Computed values

Formula; Symmetry; System; Method; Average linear CTE (300–1200 K, MD with a universal MLIP) [×10⁻⁶ K⁻¹]
BaMg2S3; Immm; temperature: 1200; PET-MAD, by classical dynamics; 19.0